DFT results

| compound | system | method | remark | lower limit of log10 of the uptake-rate ratio W(110)/Si3N4 at 350 °C | log10(uptake rate on W(110) / uptake rate on Si3N4) at 350 °C, upper limit |
|---|---|---|---|---|---|
| bare W(110) versus amorphous Si3N4 with 4.3 NH2 and 4.3 NH per nm² | initial uptake of (tert-butylimido)tris(dimethylamido)tantalum after the inhibitor aniline (100 Pa; a layer with a one-molecule gap in each cell wherever it stays), precursor at 10 Pa | transition-state theory on r²SCAN+rVV10 (no better than guessing on published processes) | this method missed its lab check on sticking probabilities; first steps on ideal surfaces, not a film's selectivity; one patch of a glass that a learned potential made; the limits are for a further step that takes 1 s or no time; the slab has a lower form; this approach missed its lab check on selectivity; uptake on W(110) may be too high | -0.3 | 3.4 |